Crystal & Case & Functional & Remark & Result \\
\hline
bare CoSi2(111), ending in a Si-Co-Si trilayer & surface Co atom (bonded to 7 Si, and to W of the adsorbate; 0.7 Å below the adsorbate-free surface's top heavy atom) beside intact adsorbed WOCl4, coverage 0.91 per nm² & r²SCAN ΔSCF on r²SCAN+rVV10 geometries & its lab check passed, but had no case like this; partly dissociated, with a bond stretched by over 18%; at best metastable, as a reacted form is lower & binding energy offset of the cobalt 2p3/2 photoemission peak from the substrate's own peak -0.01 eV; Co 2p3/2 initial-state shift vs. the substrate line 0.06 eV; Co 2p3/2 XPS shift due to final-state effects, measured from the substrate's own peak -0.07 eV \\
clean AlN(10-10) surface & Co atom (in C12H10Co2O6; bonded to 6 C) of reacted dicobalt hexacarbonyl tert-butylacetylene (rearranged), adsorption density 0.59 nm⁻² & r²SCAN ΔSCF on r²SCAN+rVV10 geometries & not checked against measurements; other products may be lower; less sure, as electrons probably drifted into a level that the hole pulls down; less sure for a transition metal in a compound & core-level Co 2p3/2 binding-energy shift (relative to Co bonded to 5 C and Co in gaseous CCTBA) -0.98 eV; final-state (screening) part of the Co 2p3/2 shift (relative to Co bonded to 5 C and Co in gaseous CCTBA) -1.07 eV \\
clean Co(0001) surface & surface Co atom (bonded to H and 9 Co; level with the adsorbate-free surface's top heavy atom; one of 2 alike) beside the adsorbed product of the step GeH4 → GeH3* + H*, adsorption density 1.19 nm⁻² & r²SCAN ΔSCF on r²SCAN+rVV10 geometries & its lab check passed, but had no case like this; the product may have lower forms; about the mean of a spin-split line & binding energy offset of the cobalt 2p3/2 photoemission peak from the substrate's own peak -0.07 eV; Co 2p3/2 initial-state shift vs. the substrate line -0.09 eV; Co 2p3/2 XPS shift due to final-state effects, measured from the substrate's own peak 0.02 eV \\